DFT results

* AlSr3Sb3 (space group Cmce), neutral missing aluminum atom, Al-rich: r2SCAN+rVV10 unrelaxed formation energy 2.57 eV, change of net moment 0.9 μB
* CuSrAs2O7 (space group P21/c), neutral missing oxygen atom, 4e site (0.1, 0.16, 0.89), under O-rich conditions: r2SCAN unrelaxed formation energy 2.64 eV, change of net moment 0.0 μB
* Ca3WO6 (space group P21/c), neutral O vacancy, site 4e at 0.26 0.73 0.43, O-rich: r2SCAN unrelaxed formation energy 6.70 eV, change of net moment 0.0 μB
* Sr2Si5N8 (space group Pmn21), neutral missing nitrogen atom, 4b site (0.25, 0.09, 0.7), under N-rich conditions: r2SCAN unrelaxed formation energy 4.98 eV, change of net moment 1 μB